r2SCAN gives Sb migration by the vacancy mechanism in TiSi (Pnma) (on Si's site, paired with a vacancy of Si, axes b < c < a, rich limits set by the pure elements or spontaneous vacancies, ignoring other compounds) (remark: this method missed its lab check; diffusion in real samples may be far faster) an activation energy of diffusion with equilibrium vacancies (Ti-rich) of 4.06 eV and an activation energy of diffusion with equilibrium vacancies (Si-rich) of 5.67 eV.

PBEsol predicts that the band of the C-C stretch of CH bonded to two C and Co (the lower in wavenumber of 2 such; one mode per cell) at the reacting site after the step CoCp(CO)2 → Co(C5H5)(CO)* + CO* on clean Ir(111) (slab model with a cell area of 1.0 nm²) (remark: not checked against measurements; the product may have lower forms) has an infrared intensity (per cell, field normal to the surface) of 0.2 km/mol.

r2SCAN+rVV10 gives a shorted capacitor of polar (Pca21) ZrO2 (001) between Zr-ended ZrB2(0001) electrodes (8 cation planes thick, AlB2-type ZrB2 strained to fit the film, abrupt single-domain model, polarization counted from cubic fluorite, planes counted from the interface that the polarization points away from) (remark: not checked against measurements; the film became distorted at an interface) a mean cation Bader charge in cation plane 1 of 2.23 e, a mean cation Bader charge in cation plane 2 of 2.68 e, a mean cation Bader charge in cation plane 3 of 2.68 e, a mean cation Bader charge in cation plane 4 of 2.68 e, a mean cation Bader charge in cation plane 5 of 2.68 e and a mean cation Bader charge in cation plane 6 of 2.63 e.

r2SCAN molecular dynamics predicts that the recoil ejection of H from the surface of clean Si(100)-p(2×2) buckled-dimer surface after addition of 6.8 H atoms per nm² (outward normal impulse on an outermost hydrogen atom bound to 1 surface silicon atom, recoil energy 3.707 eV, one trajectory in a 1.18 nm² simulation cell at 0 K) has a greatest force pulling the H back of 2.88 eV/Å, a rise of the H at the greatest force of 0.53 Å, an angle of its flight from the normal (as the H comes clear) of 27 degrees, a kinetic energy of its lateral motion (as the H comes clear) of 0.05 eV, a kinetic energy of the slab (as the H comes clear) of 0.03 eV and a largest displacement in the slab (as the H comes clear) of 0.08 Å.

HSE06 on r2SCAN geometries gives an O atom (bonded to 3 In and 1 Zn; 2.95 Å from the defect) at an O vacancy (charge +2; the missing O was bonded to 4 In; nearest metals In at 2.3 Å, In at 2.4 Å, In at 2.5 Å, In at 2.6 Å and Ga at 3.5 Å) in amorphous In-Ga-Zn oxide (In:Ga:Zn = 3:1:2) (remark: such values missed their lab check; a learned potential made the glass) a quadrupole coupling C_Q of ¹⁷O of 2.87 MHz.

PBEsol gives the band of the torsion of OH bonded to Hf (one mode per cell) at the reacting site before the step Hf-O-H* + AlMe3 → Hf-O-AlMe2* + CH4 (earlier: HfCl4 binds at O-H and loses Cl as HCl, then H2O replaces the grafted group's Cl with OH, releasing HCl (three times)) on OH-terminated α-cristobalite SiO$_{2}$(101) with 4.9 single Si-OH groups per nm² (slab model with a cell area of 1.6 nm²) (remark: such values missed their lab check in r2SCAN+rVV10; less sure, as it couples to atoms that were held) a harmonic wavenumber of 419 cm-1.

HSE06 on r2SCAN geometries gives an O atom (bonded to 1 Ga and 3 Zn; 3.54 Å from the defect) at interstitial H (charge +1; as a hydroxyl; nearest metals Zn at 2.3 Å, Zn at 2.4 Å, Ga at 2.5 Å, Zn at 2.8 Å and Zn at 3.0 Å) in amorphous Ga-Zn oxide (Ga:Zn = 1:2) (remark: such values missed their lab check; a learned potential made the glass; the sign means little, as η is near 1) a quadrupole coupling C_Q of ¹⁷O of 2.23 MHz.

r2SCAN predicts that an additional molybdenum atom in the amorphous Sc$_{2}$O$_{3}$ matrix (charge state q = +1, lowest-energy site per supercell, averaged over supercells) (remark: a learned potential made the glass; charge or spin leaves the guest in some cells) has a Bader charge of Mo of 1.27 e and a net spin moment of 3 μB.

PBEsol with a finer k-mesh on r2SCAN+rVV10 geometries predicts that a short-circuited TaN(111)/Hf$_{0.5}$Zr$_{0.5}$O$_{2}$(001)/TaN(111) capacitor with a polar Pca2_1 film and Ta-terminated electrodes (8 cation planes thick, ordered alloy, rock-salt TaN strained to fit the film, abrupt single-domain model, polarization counted from cubic fluorite, with 1 O added for each outermost cation at its top interface, at the bottom electrode) (remark: the same calculation in r2SCAN+rVV10 missed its lab check; an electrode reconstructed; includes any change in the interface's bonding) has a change in the electron barrier on polarization switching (pointing away from the electrode minus toward it) of -0.72 eV.

HSE06 on r2SCAN geometries gives a Ga atom (bonded to 5 O at 1.90 to 2.02 Å) in amorphous Ga2O3 (defect-free, quenched sample 6) (remark: such values missed their lab check; a learned potential made the glass; the sign means little, as η is near 1) a quadrupole coupling C_Q of ⁷¹Ga of -19.0 MHz.

LAK on r2SCAN geometries predicts that InAlP2 (P-4m2) with Mg on 6.25% of the In sites (6.8×10²⁰ cm⁻³) (ordered alloy, periodic array of neutral dopants, at the undoped r2SCAN lattice, no spin-orbit coupling) (remark: the same calculation in HSE06 missed its lab check) has an optical effective mass along c (undoped host with as many holes in rigid bands) of 0.775 m_e and an optical effective mass perpendicular to c (undoped host with as many holes in rigid bands) of 0.668 m_e.

RPBE//rev-vdW-DF2 predicts that Ru(Me-amd)2(CO)2 adsorbed on Ru(10-15) precovered with 11.8 H per nm² (1.69 nm² cell, Me-amd: N,N'-dimethylacetamidinate) (remark: the same calculation in rev-vdW-DF2 missed its lab check on clean surfaces; an adsorbed state may be short-lived) has an adsorption energy (negative if bound) of 0.05 eV and a change in adsorption energy from the clean surface (positive if weaker) of 1.94 eV.

HSE06 (partly with r2SCAN force constants) + T-matrix and Boltzmann transport predicts that Si on Zr's site in monoclinic ZrO2 (P21/c) (neutral, Si relaxed off the site, 1e20 defects/cm³) (remark: the same calculation in r2SCAN missed its lab check; the host's anharmonic force constants fit less well than usual) has a mean phonon-defect scattering rate from the mass change alone (1.5 THz) of 0.21 ns⁻¹, a mean phonon-defect scattering rate from the mass change alone (2 THz) of 0.64 ns⁻¹, a mean phonon-defect scattering rate from the mass change alone (3 THz) of 3.6 ns⁻¹, a mean phonon-defect scattering rate from the mass change alone (4 THz) of 11 ns⁻¹, a mean phonon-defect scattering rate from the mass change alone (6 THz) of 53 ns⁻¹ and a mean phonon-defect scattering rate from the mass change alone (8 THz) of 47 ns⁻¹.

rev-vdW-DF2//r2SCAN+rVV10 predicts that the etch step (*Ge)(*Si)(*SiH)GeF + HF(g) + H2O(g) → (*Si)(*SiH)GeF2 + *GeH + H2O(g) (HF breaking the Ge-Ge back bond, with H2O as the proton's relay) on Si0.5Ge0.5(100)-(2×1), with one H on each dimer atom (at the Ge that starts bonded to F at 1.77, Si at 2.40, Si at 2.47 and Ge at 2.44 Å, whose 2.44 Å bond breaks, 1.22 nm² cell) (remark: r2SCAN+rVV10 missed its lab check on barriers; one random arrangement of the alloy) has an activation barrier (from the adsorbed state) of 1.51 eV, a transition-state energy (relative to the separated reactants) of 0.50 eV and a reverse barrier (from the adsorbed products) of 0.66 eV.

harmonic transition-state theory on rev-vdW-DF2 gives cleavage of SiH$_{3}$Cl* into SiH$_{2}$Cl* + H* on a NiSi$_{2}$(111) slab terminated by Si and pre-covered by 7.8 CO per nm² (periodic surface cell of 1.15 square nanometres) (remark: this method missed its lab check on clean surfaces' barriers; the surface itself rearranges; the layer rearranges into a lower form than its reference; an adsorbed state may be short-lived; the layer has a lower arrangement that the search missed; counts from the reactant's rearranged layer; the layer is metastable) a log10 of the forward rate constant in s⁻¹ (200 °C) of 2.0, a log10 of the forward rate constant in s⁻¹ (300 °C) of 3.7 and a log10 of the forward rate constant in s⁻¹ (400 °C) of 5.0.

DD-RSH-CAM gives interstitial K in alpha-quartz GeO2 (P3121) (remark: a lower state may be missing; the host's gap may be too wide; this method missed its lab check) a transition level above valence band (+1/0) of 8.15 eV and a transition level below conduction band (+1/0) of 0.23 eV.

r2SCAN+rVV10 gives Cu_5 cluster on the clean IrO$_{2}$(110) surface (most favorable stacked or standing-up configuration) (remark: may include a change of the surface itself; the thin slab distorts) a shortest Cu-Cu distance within the cluster of 2.34 Å, a shortest distance to a surface O atom of 1.91 Å, a net Bader charge on the cluster of 1.75 e, a net Hirshfeld spin moment on the cluster of 0.0 μB and an adhesion energy against the free cluster frozen in this shape (positive if bound) of 10.74 eV.

HSE06//r2SCAN+rVV10 predicts that the removal of one surface atom as HfF4(g) on fluorinated monoclinic HfO2(001), with 7.6 bridging F per nm², after replacing 1.9 O per nm² by 2 F each (1.05 nm² cell) (remark: not checked against measurements; a rebuilt layer, which a real surface needn't reach; an upper bound; the starting surface has a lower form) has a removal energy (at the easiest site found, with any ligands taken from the surface) of 3.98 eV.

r2SCAN+rVV10 gives the reaction O(surface) + 2 HF(g) → 2 F(surface) + H2O(g) on initially bare m-WO$_{3}$(001) at an oxygen replacement density of 0.9 nm⁻², with 2 F taking the place of each O (in-plane supercell area: 1.08 nm2) (remark: not checked against measurements) a mean reaction energy (from zero up to this coverage) of -0.96 eV.

r2SCAN+rVV10 with HSE06 band edges predicts that Cl at the S position in rock-salt PbS (remark: a further charge may be stable; this method missed its lab check) has a highest stable charge of 1 e and a lowest stable charge of 0.00 e.

LAK on r2SCAN geometries gives a Zn atom (bonded to 4 O; 3.26 Å from the defect) at an O vacancy with one H 2.4 Å away (charge -1; as H on metal; the missing O was bonded to 1 Ga and 2 Zn; the metals nearest to the vacant site are Ga at 1.4 Å, Zn at 1.6 Å, Zn at 1.7 Å, Ga at 3.3 Å and Ga at 3.4 Å) in amorphous Ga-Zn oxide (Ga:Zn = 1:1) (remark: such values missed their lab check; a learned potential made the glass; metals trap two of the electrons) a quadrupole coupling C_Q of ⁶⁷Zn of 36.2 MHz.

r2SCAN predicts that a primary Se recoil in WSe$_{2}$ (tungsten selenide) (2H stacking, 3 W nearest neighbours, 0 K, 168-atom cell with r2SCAN+rVV10 lattice parameters, initial velocity roughly 3° from [11$\bar{2}$0], at 47° to a bond, line of flight passing 0.2 Å from the Se atom 3.3 Å ahead, individual trajectory for a 29.7 eV recoil) (remark: not checked against measurements) has a potential energy over the perfect crystal's (at the trajectory's highest frame) of 23.49 eV.

ωB97M-V//ωB97X-D3(BJ) predicts that the gas-phase dissociative electron attachment e⁻ + Mn(SiH3)(CO)5 → Mn(CO)5⁻ + SiH3 (remark: not checked against measurements; far from the other functionals; the double hybrid and the other functionals disagree) has a thermochemical threshold energy at 0 K of 0.46 eV.

r2SCAN-D4//ωB97X-D3(BJ) (ωB97X-V for some structures) gives the product complex of Co(CH$_{2}$CHCH$_{2}$)(CO)$_{3}$ + CH$_{3}$CH(CH$_{3}$)OH → Co(CH$_{3}$CH(CH$_{3}$)O)(CO)$_{3}$ + CH$_{3}$CHCH$_{2}$ (gas-phase protolysis) (total electron spin 0) (remark: not checked against measurements) an enthalpy at 298 K relative to the separated reactants of 25.3 kJ/mol.

LDA gives hexagonal wurtzite ZnO with 8.33% anion-site S doping (no applied stress or strain, modeled with a Zn$_{48}$O$_{44}$S$_{4}$ cell) (remark: not checked against measurements) a longitudinal sound speed along c at open circuit of 6.54 km/s.

rev-vdW-DF2 predicts that an adatom of boron on the NiAl(100) surface terminated by aluminum atoms (B coverage 1.5 atoms/nm², lowest-energy site) has a height of B above the clean surface's top atoms of 0.81 Å, a distance from B to the nearest Al of 2.11 Å, a distance from B to the nearest Ni of 2.38 Å and a Bader charge of B of -2.50 e.

RPBE//r2SCAN+rVV10 predicts that the reaction N-AlMe(OiPr)* + N2H4 → N-Al(OiPr)(NHNH2)* + CH4 (co-reactant's ligand exchange; following N-H* + AlMe2(OiPr) → N-AlMe(OiPr)* + CH4; the grafted Al is bonded to one N and one NH2 of the surface) on NH$_{2}$/H-terminated AlN(10$\bar{1}$0), with one NH$_{2}$ per surface Al and one H per surface N (0.93 nm² simulation cell) (remark: r2SCAN+rVV10 missed its lab check on barriers; a higher saddle may lie on the way; a lower path may exist) has an activation barrier (from the adsorbed state) of 1.68 eV, a transition-state energy (relative to the separated reactants) of 1.72 eV, a reverse barrier (from the adsorbed products) of 2.47 eV and an overall barrier (largest rise from any state to a later one, desorption included) of 1.72 eV.

DLPNO-CCSD(T)/CBS//B3LYP-D4 plus ωB97M-V/SMD solvation predicts that the aqueous cleavage of the Si-N bond of Si(NH2)3-NH2 (a cluster model of silicon nitride) by water (helped by HF) (3 further explicit waters, etchant at 1 mol/L, associative path) (remark: this method missed its lab check; the change with temperature is unreliable; another of the molecules may react from a side branch more easily; ωB97M-V's Si-N barriers are far below those from measured etch rates) has a log10 of the Eyring rate per bond in s⁻¹ (80 °C, 1 mol/L of etchant) of 6.0.

r2SCAN+rVV10 gives the reaction PH3(g) → PH2* + H* (dissociative adsorption; PH2 goes to the Ga atom and H to the N atom) at two top atoms that face each other across a trough (bare Ga and bare N) on clean GaN(10$\bar{1}$0) surface (1.32 nm² simulation cell) a length of the new P-Ga bond in the product of 2.35 Å and a length of the new H-N bond in the product of 1.03 Å.

PBEsol gives the band of the N-H stretch of weakly hydrogen-bonded NH bonded to two Si (2 modes per cell) at the reacting site before the step N-H* + SiCl4 → N-SiCl3* + HCl on (0001)-oriented β-Si$_{3}$N$_{4}$ with 6.0 NH$_{2}$ and 6.0 NH surface species per nm² (slab model with a cell area of 1.5 nm²) (remark: not checked against measurements; rough, from few k-points) an infrared intensity (per cell, summed over both in-plane directions) of 850 km/mol.

binary-encounter-Bethe (BEB) theory on G0W0 levels//ωB97X-D3(BJ) gives gaseous AlCl(NMe3) (name: chloro(trimethylamine)aluminium) (remark: not checked against measurements) an electron-impact ionization rate coefficient (Maxwellian electrons, kT = 2 eV) of 1.3e-15 m³/s, an electron-impact ionization rate coefficient (Maxwellian electrons, kT = 3 eV) of 7e-15 m³/s, an electron-impact ionization rate coefficient (Maxwellian electrons, kT = 5 eV) of 3.5e-14 m³/s and an electron-impact ionization rate coefficient (Maxwellian electrons, kT = 10 eV) of 1.5e-13 m³/s.

ωB97M-V//ωB97X-D3(BJ) predicts that dissociative electron ionization of gas-phase ScCl$_{3}$(py) in which the charge goes to the released pyridine, with neutral ScCl$_{3}$ and 2 outgoing electrons (py: pyridine) (remark: not checked against measurements) has a thermochemical threshold energy at 0 K of 10.84 eV.